Simulation summary

Formula; Symmetry; Case; Method; Remark; Result
orthorhombic Pt3Cd3Al2; Pmm2; -; DFT-PBEsol; -; "density 12.37 g/cm³; mean distance to the nearest neighbour 2.764 Å; lattice constant a 4.432 Å; lattice constant b 5.726 Å; lattice constant c 5.164 Å; mean distance from the Al site to its first shell of neighbours 2.782 Å"
hexagonal Au2BiSn; P-6m2; -; DFT-PBEsol; -; volume 24 Å³/atom
orthorhombic TaVN2; Pmm2; -; PET-OMat-S (machine-learned potential); -; bulk modulus 332 GPa
SiGe3; P3m1; -1.5% biaxial strain in the (0001) plane; PBEsol0; -; theoretical band gap 1.5 eV
CdCrO2; P21/m; -; revPBE; -; "density of states within about 0.2 eV of the Fermi level 0.312 states/eV per atom; spin polarisation near the Fermi level 58.15 %; largest spin moment on one atom 2.858 μB"
trigonal Zr2HfN3; P-3m1; -; DFT-r2SCAN; -; density of states within about 0.2 eV of the Fermi level 0.300 states/eV per atom
hexagonal SnC; P63mc; -; DFT-PBEsol; -; mean electron effective mass 0.09 m_e
orthorhombic PdNi2; Immm; (010) in-plane biaxial strain of -1%; DFT-PBEsol; -; net magnetic moment 0.5 μB/atom
MnFe2PtNi8; Pmm2; -; PET-OMat-S (machine-learned potential); -; formation energy -0.1 eV/atom
tetragonal Ni2GeSi; P4/mmm; -; MACE-MPA-0 (machine-learned potential); -; lowest optical phonon at the zone centre (negative if imaginary) 23.25 cm⁻¹
monoclinic TiPt2IrSi4; Pm; -; r2SCAN+rVV10; -; theoretical band gap 0.0 eV
rhombohedral BaSrHf2O6; R3m; -; rSCAN; doubtful; hole mass (harmonic mean over directions) 1.246 m_e